When O-deficient, Ga-doped monoclinic Hf<sub>0.5</sub>Zr<sub>0.5</sub>O<sub>2</sub> (P21/c), 6.25% of cation sites holding Ga and 1.56% of O sites empty for charge neutrality (clamped to the polar phase's (001) plane at -3% biaxial strain, in its own lowest orientation, one quasi-random Hf15Zr15Ga2O63 cell) is calculated with r²SCAN (remark: not checked against measurements), the smallest pseudocubic lattice constant is 4.887 Å, the middle pseudocubic lattice parameter is 5.106 Å and the max(a<sub>pc</sub>, b<sub>pc</sub>, c<sub>pc</sub>) is 5.421 Å.
When a Zn atom (neighbours O at 1.90, 1.92, 1.99 and 2.12 Å; nearest metal Ga at 2.83 Å; 6.59 Å from the defect) at an O vacancy (charge +1; the missing O was bonded to 3 In and 1 Zn; nearest metals In at 2.3 Å, In at 2.4 Å, Zn at 2.5 Å, In at 2.8 Å and Ga at 3.0 Å) in amorphous In-Ga-Zn oxide (In:Ga:Zn = 2:1:3) is calculated with HSE06 on r2SCAN geometries (remark: not checked against measurements; a learned potential made the glass; the isotropic part lacks core polarization; this form is never the stable one in HSE06), the ⁶⁷Zn Fermi contact coupling constant is -6.4 MHz, the ⁶⁷Zn HFC tensor principal value of least magnitude is -5.6 MHz, the intermediate-magnitude principal value of the ⁶⁷Zn hyperfine tensor is -6.5 MHz and the zinc-67 principal hyperfine parameter A of largest magnitude is -7.1 MHz.
We ran r²SCAN on an O atom (bonded to 2 Ga and 1 Zn; to 3 Ga and 1 Zn without the defect; 1.41 Å from the defect) at interstitial H (charge +1; as a hydroxyl; nearest metals Ga at 2.3 Å, Ga at 2.4 Å, Zn at 2.4 Å, Ga at 2.7 Å and Ga at 2.8 Å) in amorphous ternary oxide containing gallium and zinc in a mole ratio of 5 to 1 (remark: such values missed their lab check; a learned potential made the glass) and found that its ¹⁷O NMR quadrupolar coupling parameter C_Q is 2.39 MHz and its asymmetry parameter η of the electric field gradient tensor is 0.76.
We ran harmonic transition-state theory on rev-vdW-DF2 on the reaction COOH* → CO* + OH* on Si-terminated IrSi(011) (axes b < a < c) (remark: this method missed its lab check on barriers; the saddle is mainly another motion than the bond's breaking) and found that its log10(k<sub>f</sub>/s⁻¹) at 200 °C is 3.1, its log10(k<sub>f</sub>/s⁻¹) at 300 °C is 5.0, its log10(k<sub>f</sub>/s⁻¹) at 400 °C is 6.2 and its log10 of the reverse reaction rate per site in s⁻¹ at unit coverages and 300 °C is -3.6.
When an O atom (bonded to 1 Ga and 2 Zn; to 2 Ga and 2 Zn without the defect; 2.38 Å from the defect) at an O vacancy (charge +2; the missing O was bonded to 1 In, 1 Ga and 1 Zn; nearest metals In at 2.4 Å, Zn at 2.5 Å, Ga at 3.0 Å, Ga at 3.4 Å and Zn at 3.8 Å) in low-density amorphous InGaZnO<sub>4</sub> (4.75 g/cm³) is calculated with HSE06 on r2SCAN geometries (remark: such values missed their lab check; a learned potential made the glass; includes a lasting rearrangement of the glass), the ¹⁷O NMR quadrupolar coupling parameter C_Q is 4.84 MHz.
When the reaction Ta(SH)(g) → Ta(g) + SH(g) is calculated with PBE0-D3(BJ)//ωB97X-D3(BJ) (remark: not checked against measurements; a ground state's spin is unsure; an atom's spin-orbit lowering may be too small), the D_0 is 3.42 eV.
We ran ωB97M(2)//PBE0-D3(BJ) on the gas-phase reaction HfI(OMe)3 → Hf(OMe)3 + I (remark: not checked against measurements) and found that its bond strength as the dissociation enthalpy at T = 298 K is 377.4 kJ/mol.
When a Zn atom (bonded to 3 O at 1.85 to 1.93 Å; 2.9 Å from the defect's centre; 1.5 Å into the amorphous In3GaZn2O8 from the interface) at an O vacancy with added H (charge +3; 0.3 Å into the amorphous HfO2 from the interface) in a stack of bilayer of a-HfO<sub>2</sub> on top of a-In<sub>3</sub>GaZn<sub>2</sub>O<sub>8</sub> is calculated with r2SCAN ΔSCF on HSE06 geometries (remark: atoms' shifts narrowly missed their lab check; one small model of the interface; includes a wider rearrangement of the stack; atoms move off their sites; the passivant doesn't stay bonded at the defect), the Zn 2p CLS vs. the same atom with the defect absent is 1.60 eV.